V<sub>2</sub>MnRu<sub>3</sub> (space group #123) was studied in MACE-MPA-0 (machine-learned potential) (remark: not the ground state), where its bulk modulus equals 213 GPa.
Within PET-MAD-S 1.6 (machine-learned potential), YIn<sub>2</sub>N<sub>3</sub> (space group #71) is found to have a bulk modulus of 160 GPa.
Within PET-OMat-S (machine-learned potential), La<sub>2</sub>LuNiAl<sub>3</sub>Ge<sub>2</sub> (space group #38) is found to have a bulk modulus of 75 GPa.
RbLiBr2 (space group Immm) was studied in DFT-PBEsol, where its bulk modulus equals 17 GPa.
Ba<sub>2</sub>SrCaSe<sub>3</sub>S (space group #6) was studied in DFT-PBEsol, where its bulk modulus equals 45 GPa.
Within MACE-MPA-0 (machine-learned potential), Y<sub>2</sub>Mn<sub>2</sub>Ga<sub>2</sub>B (space group #12) is found to have a bulk modulus of 73 GPa.
Within MACE-MPA-0 (machine-learned potential), Ba2Sr3Ca4 (space group C2/m) is found to have a bulk modulus of 13 GPa.
Within DFT-HSE06, La<sub>4</sub>PSe<sub>3</sub> (space group #139) is found to have a bulk modulus of 75 GPa.
Sc2Ni3Si (space group P63/mmc) was studied in PET-OMat-S (machine-learned potential), where its bulk modulus equals 140 GPa.
Ti<sub>4</sub>Fe<sub>2</sub>Ir<sub>4</sub>Pd<sub>2</sub>ZnGa<sub>3</sub> (space group #42) was studied in MACE-MPA-0 (machine-learned potential), where its bulk modulus equals 185 GPa.
Within DFT-r2SCAN, SrIn2Ge2O8 (space group P-3) is found to have a bulk modulus of 80 GPa.
W<sub>3</sub>SiGe<sub>5</sub> (space group #5) was studied in DFT-PBEsol, where its bulk modulus equals 198 GPa.